compound	case	theory	remark	result
neutral aqueous hydrolysis of SiH(SiH₃)(OH)-H (a molecular model of silicon) at the Si–H bond	associative pathway in pure water, 3 extra explicit H2O	LC-ωPBE-D3(BJ)/SMD//B3LYP-D4	this method missed its lab check; in ωB97M-V/SMD it lies below a neighboring minimum, so is no barrier from that side	first transition-state Gibbs energy referenced to infinitely separated reactants (silicon–oxygen bond formation and 2 hydrogen transfers, 25 °C) 88.6 kJ mol⁻¹
reaction of Sc(OH)₂(H₂O)–NHSc(OH)₂(H₂O) (model compound for ScN) with HF and the H₃O⁺ ion that cleaves the Sc–N linkage in water	via initial addition of the incoming ligand to the metal, 1 M etchant as a preformed complex, 3 added explicit waters	LC-ωPBE-D3(BJ)/SMD//B3LYP-D4	this method missed its lab check; includes the metal's uptake of water; the metal may hold too few waters; forms with a further bridge, which can be much lower, were left out	Gibbs energy of activation Δ‡G for TS1 measured from the isolated reactants (formation of the Sc-F bond, 25 °C) -132.3 kJ mol⁻¹; Gibbs free energy of TS2 (Sc–N bond cleavage with H transfer) relative to the separated reactants at 25 °C -144.8 kJ mol⁻¹; ΔG(separated reactants → product complex) at 25 °C -260.5 kJ mol⁻¹
the aqueous cleavage of the Si-O bond of Si(CH3)2-O in the ring Si(CH3)2O(SiH2O) (a cluster model of a low-k organosilicate) by water (helped by H3PO4)	3 further explicit waters, etchant at 1 mol/L, associative path	LC-ωPBE-D3(BJ)/SMD//B3LYP-D4	this method missed its lab check; in ωB97M-V/SMD it lies below a neighboring minimum, so is no barrier from that side	Gibbs energy of activation Δ‡G for TS1 measured from the isolated reactants (formation of the Si-O bond, 25 °C) 34.4 kJ mol⁻¹
Si-Si scission by F⁻(aq) (Si model cluster: Si(SiH₃)F₂-SiH₃)	no further explicit waters, etchant at 1 mol/L, associative path	r2SCAN-D4/SMD//B3LYP-D4	this method missed its lab check; no saddle was found, so a constrained structure stands in for it; with so few waters the separated reactants lie too high, so the etchant seems too reactive	Gibbs energy of activation Δ‡G for TS1 measured from the isolated reactants (formation of the Si-F bond, 25 °C) 14.8 kJ mol⁻¹; ΔG(TS2, Si–Si cleavage) vs. separated reactants at 25 °C -26.4 kJ mol⁻¹
neutral Ge–Si bond hydrolysis in Ge(SiH₃)(OH)₂–SiH₃ (SiGe cluster model) in water	associative pathway in pure water, 4 extra explicit H2O	LC-ωPBE-D3(BJ)/SMD//B3LYP-D4	this method missed its lab check; in ωB97M-V/SMD it lies below a neighboring minimum, so is no barrier from that side	first transition-state Gibbs energy referenced to infinitely separated reactants (germanium–oxygen bond formation and 2 hydrogen transfers, 25 °C) 88.0 kJ mol⁻¹
the aqueous oxidation of the Si-Ge bond of Si(GeH3)2(OH)-GeH3 (a cluster model of SiGe) by H2O2 with HCl	3 further explicit waters, etchant at 1 mol/L, its parts already together, multistep oxidation	LC-ωPBE-D3(BJ)/SMD//B3LYP-D4	this method missed its lab check; in ωB97M-V/SMD it lies below a neighboring minimum, so is no barrier from that side	free energy of TS1 (Si–O formation with H transfer) relative to the isolated reactants at 25 °C 49.6 kJ mol⁻¹
cleavage of the Si–O bond by aqueous OH⁻ in the SiF₃-OSiH₃ cluster model of SiO₂	with 6 extra explicit water molecules and 1 M etchant, via an associative route	ωB97M-V/SMD//B3LYP-D4	this method missed its lab check; no saddle was found, so a constrained structure stands in for it	free energy of TS1 (Si–O formation with H transfer) relative to the isolated reactants at 25 °C 29.2 kJ mol⁻¹
Si–N bond-breaking reaction between H₂PO₄⁻ and a cluster mimicking silicon nitride (Si(NH₂)F₂-N(SiH₃)₂) under aqueous conditions	with 3 extra explicit water molecules and 1 M etchant, via an associative route	PBE0-D3(BJ)/SMD//B3LYP-D4	this method missed its lab check; no saddle was found, so a constrained structure stands in for it	Gibbs energy of activation Δ‡G for TS1 measured from the isolated reactants (formation of the Si-O bond, 25 °C) 30.1 kJ mol⁻¹